## ZnSiAsSb (space group No. 9)
DFT-r2SCAN results
density: 4.955 g/cc
mean NN distance: 2.450 angstrom
unit-cell edge length a: 8.258 angstrom
length of lattice vector b: 8.260 angstrom
unit cell dimension c: 6.990 angstrom
conventional unit cell angle β: 125.3 deg

## La5TiAl2C2 (space group No. 139)
DFT-r2SCAN results
density: 5.301 g/cc
mean NN distance: 2.639 angstrom
unit-cell edge length a: 7.342 angstrom
unit cell dimension c: 9.534 angstrom
average distance between Ti and its 2 nearest neighbours: 2.051 angstrom
average distance between La and its 2 nearest neighbours: 2.637 angstrom

## CSi7 (space group No. 25)
DFT-PBEsol results
density: 2.531 g/cc
mean NN distance: 2.129 angstrom
unit-cell edge length a: 3.621 angstrom
length of lattice vector b: 7.343 angstrom
unit cell dimension c: 5.148 angstrom
average C-site bond length (4 nearest neighbors): 1.990 angstrom

## Ti2Ir (space group I4/mmm)
DFT-r2SCAN results
density: 10.46 g/cc
mean NN distance: 2.681 angstrom
unit-cell edge length a: 3.063 angstrom
unit cell dimension c: 9.747 angstrom
average Ir-site bond length (8 nearest neighbors): 2.681 angstrom

## BeCdHg2Te4 (space group P-42m)
DFT-r2SCAN results
density: 6.754 g/cc
mean NN distance: 2.620 angstrom
unit-cell edge length a: 6.344 angstrom
unit cell dimension c: 6.311 angstrom
average Be-site bond length (4 nearest neighbors): 2.491 angstrom

## ScNbO4 (space group C2/m)
DFT-r2SCAN results
density: 4.076 g/cc
mean NN distance: 1.929 angstrom
unit-cell edge length a: 12.87 angstrom
length of lattice vector b: 3.901 angstrom
unit cell dimension c: 6.855 angstrom
conventional unit cell angle β: 107.1 deg

## potassium telluride (space group No. 63)
DFT-PBEsol results
density: 3.004 g/cc
mean NN distance: 3.398 angstrom
unit-cell edge length a: 5.835 angstrom
length of lattice vector b: 11.00 angstrom
unit cell dimension c: 7.087 angstrom
average K-site bond length (6 nearest neighbors): 3.483 angstrom
observed: K2Te (fluorite, Fm-3m): density = 2.52 g/cm³ (pycnometric)

## CaRu3B2 (space group No. 191)
DFT-r2SCAN results
density: 7.713 g/cc
mean NN distance: 2.302 angstrom
unit-cell edge length a: 5.558 angstrom
unit cell dimension c: 2.937 angstrom
average Ru-site bond length (4 nearest neighbors): 2.175 angstrom

## ScPtNiZn (space group No. 119)
DFT-r2SCAN results
density: 10.36 g/cc
mean NN distance: 2.704 angstrom
unit-cell edge length a: 4.014 angstrom
unit cell dimension c: 7.248 angstrom
average Ni-site bond length (12 nearest neighbors): 2.749 angstrom

## CsSe (space group No. 187)
DFT-r2SCAN results
density: 3.958 g/cc
mean NN distance: 3.058 angstrom
unit-cell edge length a: 5.809 angstrom
unit cell dimension c: 6.084 angstrom
average Cs-site bond length (6 nearest neighbors): 3.693 angstrom

## Hf4VMo3Ga4 (space group No. 121)
DFT-r2SCAN results
density: 10.74 g/cc
mean NN distance: 2.675 angstrom
unit-cell edge length a: 5.280 angstrom
unit cell dimension c: 14.78 angstrom
average distance between V and its 8 nearest neighbours: 2.642 angstrom
average distance between Mo and its 8 nearest neighbours: 2.660 angstrom

## YAuSO (space group Cm)
DFT-PBEsol results
density: 6.920 g/cc